Calculations on one H2 molecule on free-standing graphene with a divacancy (at the transition state for passing through) with r2SCAN+rVV10 (remark: the molecule can also react with the sheet) yield a centre-of-mass height above the mid-plane of the sheet of 0.00 Å, a COM-to-defect-center distance projected onto the sheet plane of 0.00 Å, an acute angle between the molecule's axis and the sheet's normal of 1 degrees, a Bader charge of the molecule of -0.03 e, a minimum distance between H of the molecule and C of the sheet of 1.90 Å and a H-H bond length in the molecule of 0.713 Å.